Simulation summary

We ran a learned potential, on a structure that the potential relaxed and DFT didn't on NaLi$_3$CoFeS$_4$ (space group P1, no. 1) and found that its volume of the MLFF-optimized structure without DFT optimization is 17.58 Å³ per atom, its energy of formation ΔE$_f$ from a machine-learned interatomic potential at the geometry optimized with that potential rather than DFT is -1.030 eV per atom and its ML-potential decomposition energy (negative if stable, structure relaxed by the potential and not by DFT) is 93 meV per atom.

We ran a learned potential, on a structure that the potential relaxed and DFT didn't on VNiSi (space group P$\bar{6}$2m, no. 189) and found that its volume of the MLFF-optimized structure without DFT optimization is 12.11 Å³ per atom, its energy of formation ΔE$_f$ from a machine-learned interatomic potential at the geometry optimized with that potential rather than DFT is -0.540 eV per atom and its ML-potential decomposition energy (negative if stable, structure relaxed by the potential and not by DFT) is 38 meV per atom.

When Ta$_2$Ir$_5$Si (space group I4/mcm, no. 140) is calculated with a learned potential, on a structure that the potential relaxed and DFT didn't, the volume of the MLFF-optimized structure without DFT optimization is 15.15 Å³ per atom, the energy of formation ΔE$_f$ from a machine-learned interatomic potential at the geometry optimized with that potential rather than DFT is -0.240 eV per atom and the ML-potential decomposition energy (negative if stable, structure relaxed by the potential and not by DFT) is 493 meV per atom.

When Ba$_7$Ru$_2$Nb$_9$O$_{33}$ (space group P2/m, no. 10) is calculated with a learned potential, on a structure that the potential relaxed and DFT didn't, the volume of the MLFF-optimized structure without DFT optimization is 13.53 Å³ per atom, the energy of formation ΔE$_f$ from a machine-learned interatomic potential at the geometry optimized with that potential rather than DFT is -2.897 eV per atom and the ML-potential decomposition energy (negative if stable, structure relaxed by the potential and not by DFT) is 50 meV per atom.

When La$_2$HfO$_5$ (space group Pnma, no. 62) is calculated with a learned potential, on a structure that the potential relaxed and DFT didn't, the volume of the MLFF-optimized structure without DFT optimization is 13.17 Å³ per atom, the energy of formation ΔE$_f$ from a machine-learned interatomic potential at the geometry optimized with that potential rather than DFT is -3.820 eV per atom and the ML-potential decomposition energy (negative if stable, structure relaxed by the potential and not by DFT) is 63 meV per atom.

When Li$_3$PtIn$_3$Sb$_4$ (space group P$\bar{4}$3m, no. 215) is calculated with a learned potential, on a structure that the potential relaxed and DFT didn't, the volume of the MLFF-optimized structure without DFT optimization is 25.03 Å³ per atom, the energy of formation ΔE$_f$ from a machine-learned interatomic potential at the geometry optimized with that potential rather than DFT is -0.281 eV per atom and the ML-potential decomposition energy (negative if stable, structure relaxed by the potential and not by DFT) is 204 meV per atom.

When Ta$_3$Mn$_2$In$_3$ (space group P4/mmm, no. 123) is calculated with a learned potential, on a structure that the potential relaxed and DFT didn't, the volume of the MLFF-optimized structure without DFT optimization is 18.09 Å³ per atom, the energy of formation ΔE$_f$ from a machine-learned interatomic potential at the geometry optimized with that potential rather than DFT is 0.011 eV per atom and the ML-potential decomposition energy (negative if stable, structure relaxed by the potential and not by DFT) is 107 meV per atom.

We ran a learned potential, on a structure that the potential relaxed and DFT didn't on TiVCu$_2$Si$_2$ (space group P2$_1$/m, no. 11) and found that its volume of the MLFF-optimized structure without DFT optimization is 13.13 Å³ per atom, its energy of formation ΔE$_f$ from a machine-learned interatomic potential at the geometry optimized with that potential rather than DFT is -0.388 eV per atom and its ML-potential decomposition energy (negative if stable, structure relaxed by the potential and not by DFT) is 51 meV per atom.

We ran a learned potential, on a structure that the potential relaxed and DFT didn't on ZrRuP$_2$ (space group Pbca, no. 61) and found that its volume of the MLFF-optimized structure without DFT optimization is 15.65 Å³ per atom, its energy of formation ΔE$_f$ from a machine-learned interatomic potential at the geometry optimized with that potential rather than DFT is -0.891 eV per atom and its ML-potential decomposition energy (negative if stable, structure relaxed by the potential and not by DFT) is 201 meV per atom.

When Ag$_4$S$_4$O$_7$ (space group C2, no. 5) is calculated with a learned potential, on a structure that the potential relaxed and DFT didn't, the volume of the MLFF-optimized structure without DFT optimization is 15.39 Å³ per atom, the energy of formation ΔE$_f$ from a machine-learned interatomic potential at the geometry optimized with that potential rather than DFT is -0.850 eV per atom and the ML-potential decomposition energy (negative if stable, structure relaxed by the potential and not by DFT) is 27 meV per atom.